Formula  Symmetry  System  Method  IP [eV]  experimental value
(010)-oriented orthorhombic zinc metasilicate surface  Pnc2  d_slab = 3.6 Å  DFT-PBEsol  6.2  -
CuInS2  R3m  (11-20) surface, 7.8 Å film  DFT (LDA)  5.0  CuInS2 (I-42d): ionisation energy 5.05 eV
PbI2  P3m1  sheet, 1 layer  DFT-r2SCAN  6.6  -
(010)-oriented orthorhombic Hg2ZnS3 surface  Cmc2_1  d_slab = 10.5 Å  HSEsol  6.3  -
(110)-oriented tetragonal calcium silicon nitride surface  I-42d  d_slab = 3.7 Å  DFT-PBEsol  4.3  -
orthorhombic GST124  Pbam  freestanding sheet, 2 layers thick  r2SCAN+rVV10  4.4  -
Na2TlPO4  I-42m  (100) surface, 14.1 Å film  HLE17  7.0  -
(010)-oriented double perovskite Sr2LuBiO6 surface  -  d_slab = 5.9 Å  HSE12s+SOC  6.0  -
monoclinic PbGeI4  C2/m  freestanding sheet, 4 layers thick  DFT-HSE06  6.5  -
InSbS  C2/m  sheet, 2 layers  HSEsol  5.7  -
Ag2CdSiS4  I-42m  (100) surface, 11.0 Å film  SCAN+rVV10  6.4  -
(010)-oriented monoclinic PbSnSSe surface  Cm  d_slab = 6.3 Å  DFT (LDA)  5.0  -